Computed values

- free-standing (011) slab of nonpolar orthorhombic (Pbcn) Hf0.5Zr0.5O2 with 3 cation layers, indexed on a 4.9 × 5.7 × 5.2 Å cell, Hf and Zr in alternate planes, bare: one-shot HSE06 on r2SCAN+rVV10 orbitals and geometries (remark: not checked against measurements; it may have no barrier to the lower form; only metastable; the k-mesh can miss a band edge) IE (higher-E_vac face) 7.80 eV, ionisation potential referenced to the lower of the two faces' vacuum levels 7.37 eV, χ (face with higher E_vac) 2.85 eV, lower-vacuum-level-side electron affinity 2.42 eV, calculated band-gap energy (counting any surface states) 5.0 eV
- H-decorated C_Si near the (001) Si–SiO2 interface, 3.8 Å into the Si from interface 1: HSE06 (remark: one site in one model; not checked against measurements) binding energy (positive = bound) relative to interstitial H located 7.1 Å into the Si, with the Fermi level at the Si valence band maximum 0.52 eV, binding energy relative to interstitial H at a depth of 7.1 Å in the Si (positive if bound) with the Fermi level at Si midgap 1.08 eV, binding energy relative to interstitial H at a depth of 7.1 Å in the Si (positive if bound) with the Fermi level at the Si conduction band minimum 1.09 eV
- α-quartz silica, Zr_Si defect, net spin 0 μB at charge 0 and 1 μB at charge -1: HSE06 (remark: the same atoms are lower as another defect; such barriers missed their lab check, and real ones can be far lower) classical barrier for electron capture at charge state 0 (configuration-coordinate diagram) 0.28 eV
- hexagonal ReB2 (P63/mmc): r2SCAN (remark: not checked against measurements) Sharvin conductance per unit area through the (0001) plane 0.895 ×10¹⁵ S/m², Sharvin conductance per unit area through the (10-10) plane 0.463 ×10¹⁵ S/m², Sharvin conductance per unit area through the (11-20) plane 0.455 ×10¹⁵ S/m², Sharvin conductance per unit area through the (10-11) plane 0.577 ×10¹⁵ S/m², average Sharvin conductance per unit area over all plane orientations 0.678 ×10¹⁵ S/m²
- Σ3 [1-10] asymmetric tilt grain boundary with boundary planes (77-8) and (-1-14) in bcc W: r2SCAN (remark: not checked against measurements) work of separation relative to the crystal's relaxed free surfaces 6.64 J/m^2, Griffith work of fracture of the perfect crystal on the boundary planes 7.93 J/m^2
- tetragonal (P42/nmc) HfO2 doped with 6.25 at.% Ce (cation basis), clamped to the polar phase's (001) plane at -3% biaxial strain, in its own lowest orientation, one quasi-random Hf30Ce2O64 cell: r2SCAN (remark: not checked against measurements) average high-frequency dielectric constant ε∞ 4.88
- vacancy left by removing one Si atom from the Ru/Si-terminated (211) surface of CsCl-type RuSi, ideal cut: r2SCAN (remark: not checked against measurements; this ideal face wouldn't be stable in equilibrium) attempt frequency ν0 (Vineyard) along [01-1] 7.2 THz, imaginary frequency at the top of the migration barrier along [01-1], given as a positive number 4.2 THz
- amorphous InGaZnO4 with a low mass density of 5.53 g cm⁻³, In atom (bonded to 6 O; 3.15 Å from the defect) at interstitial H (charge +1; as a hydroxyl; nearest metals Zn at 2.4 Å, Zn at 2.5 Å, Zn at 2.7 Å, In at 3.1 Å and Ga at 3.4 Å): r2SCAN (remark: not checked against measurements; a learned potential made the glass; includes a lasting rearrangement of the glass; without the cell's charged background, about 0.2 eV higher per unit of positive charge; with the core hole its sign may differ) initial-state chemical shift of the In 1s binding energy from its mean in the defect-free film 0.12 eV, initial-state In 1s core-level shift (CLS) from the same atom's binding energy in the pristine structure 0.13 eV
- one Ru atom on free-standing pristine monolayer h-BN, at 4% biaxial tension: r2SCAN+rVV10 (remark: this method missed its lab check) binding energy at the global-minimum site with respect to the free atom, positive if bound 1.27 eV, energy at the penetration transition state, referenced to the free atom 3.21 eV, formation energy at the most stable site, referenced to bulk Ru 5.40 eV, relative energy of the pass-through transition state (zero: Ru atom in its bulk) 9.89 eV
- corundum (alumina), Ru_i defect, in the lowest form on its migration path: r2SCAN (remark: a rival form or path lies close; not checked against measurements) relaxation volume in charge state +1 with the Fermi level at the valence band maximum 16.7 Å3, V_rel (q = +1, EF = CBM) 24.6 Å3
- gas-phase dissociation MoCp(allyl)(CO) → MoCp(allyl) + CO: r2SCAN-D4//ωB97X-D3(BJ) (remark: not checked against measurements; a ground state's spin is unsure) dissociation energy at 0 K 2.20 eV
- free-standing h-BN monolayer with one B vacancy and one Ar atom on its surface, in its physisorption well: r2SCAN+rVV10 separation from the middle plane of the host sheet 3.09 angstrom, radial distance from the surface normal through the defect centre 1.89 angstrom, net Bader charge of argon 0.00 e, minimum interatomic distance d_min between guest argon and the sheet's boron 3.40 angstrom, minimum interatomic distance d_min between guest argon and the sheet's nitrogen 3.51 angstrom, maximum displacement magnitude u_max among sheet atoms 0.13 angstrom
- antipolar Pbca phase of Hf0.5Zr0.5O2 with La and Ta substituted on 12.5% and 12.5% of the cation sites, respectively, stress-free, one quasi-random Hf12Zr12La4Ta4O64 cell: HSE06 on r2SCAN+rVV10 geometries (remark: not checked against measurements; the polar phase is strongly distorted) offset of the highest occupied level from that of the polar Pca2_1 phase, aligned at the anions 0.18 eV, conduction-band-minimum shift from the polar Pca21 phase's value, anion-aligned -0.32 eV
- clean, 2×1-reconstructed (001) face of silicon, band of the scissor of SiH2 bonded to two Si (mixed with the scissor of SiH2 bonded to Si; one mode per cell) at the reacting site after the step Si2H6(g) → Si2H5* + H* (at the two atoms of one dimer (bare Si and bare Si)), 2.4 nm² cell: rev-vdW-DF2 (remark: the product may have lower forms) vibrational frequency in the harmonic approximation 881 cm^-1
- interstitial H in amorphous In-Ga-Zn oxide (In:Ga:Zn = 2:1:2), 161-atom sample no. 1: HISS + transition-state theory with r2SCAN prefactors (remark: a learned potential made the glass; the activation energy is too high, to judge by measurements) activation energy of the defect's diffusivity at charge +1, 100 to 400 °C 1.14 eV, log10 D0 (cm²/s), q = +1, 100–400 °C -1.2
- indium arsenide (InAs), Ti_In defect, charge +1, no free-carrier scattering, 1e20 defects/cm³, 300 K, relaxation-time approximation: HSE06 (partly with r2SCAN force constants) + T-matrix and Boltzmann transport (remark: the same calculation in r2SCAN missed its lab check on dopants that give free carriers; the defect's scattering is probably a little low) frequency below which phonons carry 50% of the heat 0.98 THz, phonon mean free path ℓ at which the normalised accumulated κ is 50% 390 nm
- surface reaction TiI4(ads) + H(ads) → TiI3(ads) + HI(ads) on N/Ti-terminated TiN(100): r2SCAN+rVV10//rev-vdW-DF2 (remark: the same calculation in rev-vdW-DF2 missed its lab check; an adsorbed state has a lower form, perhaps behind a barrier; a lower path, on which other bonds change too, may exist; DFT didn't follow the whole path) activation energy relative to the separately adsorbed reactants 0.43 eV
- CaGaSn (P63/mmc, #194), r2SCAN structure: LAK + Boltzmann transport with a constant relaxation time (remark: the same calculation in r2SCAN missed its lab check on Hall coefficients for a constant mean free path; a component's sign depends on the scattering that is assumed) ordinary low-field Hall coefficient RH for B ∥ a at 295 K (negative for electrons) -1.38 ×10⁻¹⁰ m³/C, low-field ordinary RH (295 K, H ∥ c) 4.25 ×10⁻¹⁰ m³/C, low-field ordinary Hall constant at 295 K, averaged over field directions (positive if hole-like) 0.500 ×10⁻¹⁰ m³/C
- gaseous TaCl4(OCH2CF3), name: tetrachloro(2,2,2-trifluoroethoxo)tantalum: binary-encounter-Bethe (BEB) theory on Hartree-Fock orbitals with an ωB97M-V threshold (remark: not checked against measurements; Hartree-Fock's electronic state may differ from DFT's) peak electron-impact total ionization cross section (TICS) 21.9 Å², electron ionization (EI) cross-section peak energy 86 eV
- fluorinated (111) facet of bixbyite Y2O3 carrying 3.1 F per square nanometre, reaction Y* + 3 F* + 3 Sn(acac)2(g) → Y vacancy + Y(acac)3(g) + 3 SnF(acac)(g) at a top Y atom (originally bonded to 3 O and 3 F), 1.94 nm² cell: rev-vdW-DF2//r2SCAN+rVV10 (remark: r2SCAN+rVV10 missed its lab check on which materials etch) ΔE_rxn per atom removed (overall reaction) 5.95 eV
- clean copper (111) surface, reaction CoCp2 → Co(C5H5)* + C5H5* (CoCp2 = bis(cyclopentadienyl)cobalt), 0.88 nm² cell: optB88-vdW//r2SCAN+rVV10 (remark: not checked against measurements) adsorbed-product state energy with respect to the isolated reactants -1.20 eV
- reaction Me-amd* → CH3CNCH3* + CH3N* on Ni/Si-terminated NiSi(111), Me-amd: N,N'-dimethylacetamidinate: rev-vdW-DF2 (remark: this method missed its lab check) activation barrier relative to the adsorbed reactant 0.50 eV
- RP Sr3Ti2O7, (001) film at +2% biaxial strain, space group Fmm2, the ideal Ruddlesden-Popper cell's axes a ≤ b: PBEsol on r2SCAN+rVV10 geometries (remark: not checked against measurements; functionals give different space groups) avg. O Born effective charge (BEC, aa component) -2.90 e, average Born effective charge of O along the b axis -2.90 e, site-averaged BEC of O along c -2.85 e
- gas-phase reaction B(NEtMe)3 + H2S → B(NEtMe)2(SH) + HNEtMe: transition-state theory on CCSD(T)//PBE0-D3(BJ) (remark: not checked against measurements; the barrier from the reactants' complex may be much higher) log10(k_obs/s⁻¹) under pseudo-first-order conditions, 100 Pa co-reactant, 200 °C -6.4, log10(k_obs/s⁻¹) under pseudo-first-order conditions, 100 Pa co-reactant, 300 °C -4.9, log10(k_obs/s⁻¹) under pseudo-first-order conditions, 100 Pa co-reactant, 400 °C -3.8